Pd<sub>2</sub>YLa (No. 6) was studied in HISS, where its volume per atom equals 24.3 Å³/atom.
Within GGA-PBEsol, Ba2ScTaO6 (C2/m) is found to have a K<sub>0</sub> of 163 GPa.
Measurements on unstrained ZnO (hexagonal, P63mc) find a size of the birefringence of 0.016 (at 589 nm). Measurements on unstrained ZnO (wurtzite, P63mc) find an electronic permittivity of 3.75. Measurements on unstrained ZnO (zincite, P63mc) find a refractive index of 2.013 (at 589 nm). Within PBEsol+D4, rock salt ZnO (-0.5% uniaxial deformation along [111]) is found to have a lowest Γ-point phonon frequency excluding acoustic modes (imaginary reported as negative) of 243.1 cm^-1, an average ε<sub>∞</sub> of 5.388, a static refractive index n(0) averaged over directions of 2.321 and a birefringence (n<sub>e</sub> − n<sub>o</sub>) of -0.004.
Within GGA-PBEsol, Ga3Al4N7 (R3m) is found to have a transverse sound velocity v<sub>t</sub> of the polycrystalline aggregate of 4.979 km/s and an elastic-constant Debye temperature T<sub>D</sub> of 743.8 K.